InGaZnO4 in the amorphous phase, O atom (bonded to 3 In and 1 Zn at 2.08 to 2.24 Å), no defects, quench #1 by HSE06 on r²SCAN geometries (remark: such values missed their lab check; a learned potential made the glass) => C_Q (e²qQ/h) of ¹⁷O -2.00 MHz